DFT results

## wurtzite AlN in P63mc, Y on Al's site next to interstitial N, charge 0, spin 1/2, about Cs symmetry, nucleus: Al with 4 N at 1.79 to 1.88 Å, 1.79 Å from the atom with the most spin, mean of 2 alike
DFT-HSE06 results
aluminum-27 nuclear quadrupole coupling eQV_zz/h: 5.43 MHz
EFG asymmetry parameter η: 0.79
Voronoi spin population of the atom: 0.020 electrons
net s-electron spin within the atom's projector augmented-wave sphere: 0.004 electrons
local p-channel spin population (PAW-sphere projection): 0.011 electrons
integrated d spin density inside the atomic PAW sphere: 0.008 electrons